Computed values

[r2SCAN] InGaZnO4 (amorphous), O atom (neighbours Zn at 1.94 Å (which has 4 O), Zn at 1.95 Å (4 O), Zn at 2.06 Å (5 O), In at 2.51 Å (6 O); 3.32 Å from the defect) at an O vacancy (charge 0; the missing O was bonded to 2 In and 2 Zn; nearest metals In at 1.7 Å, Zn at 1.8 Å, In at 2.4 Å, Ga at 3.0 Å and Zn at 3.5 Å) (remark: not checked against measurements; a learned potential made the glass; includes a lasting rearrangement of the glass; with the core hole its sign may differ): initial-state O 1s binding-energy shift (relative to its element's mean in the defect-free film) = -0.40 eV, initial-state O 1s binding-energy shift (relative to the same atom without the defect) = -0.68 eV